First-principles data

formula  space group  system  theory  result  experimental value
tetragonal LaMgAl3  I-4m2  -  r2SCAN meta-GGA  volume 22 Å³/atom  -
antifluorite dipotassium oxide  Fm-3m  -  r2SCAN meta-GGA  bulk modulus 32 GPa  -
tetragonal CaCo2Ge2  I4/mmm  (116) surface  r2SCAN meta-GGA  work function 3.9 eV  -
tetragonal NiAs2O4  P4_2/mbc  -  HSE06 hybrid DFT  computed least direct gap 4.20 eV  -
triclinic Cu2ZnGeTeS3  P1  (100) surface  r2SCAN+rVV10  surface energy 0.6 J/m2  -
orthorhombic YRhO3  Pnma  -  r2SCAN, averaged at 300 K, over all directions  mean hole mass 2.52 mₑ  -
hexagonal NbMoSe4  P-6m2  -  rev-vdW-DF2  density 6.66 g/cm³; energy above competing phases 14 meV/atom; states at Fermi level 0.49 per eV per atom  -
AgZnInSe3  Cm  -  r2SCAN meta-GGA  density 5.55 g/cm³; energy above competing phases 19 meV/atom; cohesive energy 3.01 eV/atom  -
orthorhombic diniobium carbide (Nb2C)  Pbcn  -  r2SCAN meta-GGA  volume 14 Å³/atom  -
rhombohedral Ba2Hf7O16  R-3  -  HSE06 with spin-orbit coupling  computed band gap 5.7 eV  -
chalcopyrite BeSiAs2  -  -  Boltzmann equation in r2SCAN+rVV10  share of the lattice thermal conductivity that is tunnelling between modes at 300 K by the Boltzmann equation in r2SCAN 0.35 %; ratio of the best direction's lattice thermal conductivity to the worst's at 300 K by the Boltzmann equation in r2SCAN 1.02; lattice thermal conductivity in its worst direction at 300 K by the Boltzmann equation in r2SCAN 126.56 W/(m K); mean width of the phonons, as a share of their frequency, at 300 K by the Boltzmann equation in r2SCAN 0.20 %; mean lattice thermal conductivity at 300 K by the Boltzmann equation in r2SCAN 127.56 W/(m K); mean lattice thermal conductivity in r2SCAN with dispersion forces at 300 K in grains of 20 nm 9.19 W/(m K)  -
orthorhombic Zr2Ni2Cu  Immm  (103) surface, treated as non-magnetic  r2SCAN meta-GGA  work function 3.9 eV  -
rock-salt lithium bromide  Fm-3m  -  r2SCAN meta-GGA  electronic permittivity by r2SCAN 3.25  electronic permittivity = 3.16
NiAs-type ScTe  P63/mmc  -  r2SCAN, with independent particles  film's extinction coefficient k at 365 nm 1.22; film's refractive index n at 365 nm 2.72  -
rhombohedral Ho2SiI2  R-3m  -  Boltzmann equation in the hybrid HSE06+D3  ratio of the best direction's lattice thermal conductivity to the worst's at 300 K by the Boltzmann equation in HSE06 4.57; share of the lattice thermal conductivity that is tunnelling between modes at 300 K by the Boltzmann equation in HSE06 0.93 %; mean width of the phonons, as a share of their frequency, at 300 K by the Boltzmann equation in HSE06 0.71 %; lattice thermal conductivity in its worst direction at 300 K by the Boltzmann equation in HSE06 1.75 W/(m K); mean lattice thermal conductivity in HSE06 at 300 K 5.93 W/(m K)  -
monoclinic Na2MgSnS4  C2  -  r2SCAN meta-GGA  electronic permittivity 4.48  -